{"compound": "InGaNAs", "space_group": "#6", "system": "-1% uniaxial deformation along [010]", "method": "GGA-PBE", "calculated electronic band gap [eV]": 0.00}
{"compound": "MoGeSi", "space_group": "#43", "method": "WC", "density of states N(E) averaged over approximately E_F ± 0.2 eV [states/eV per atom]": 0.284}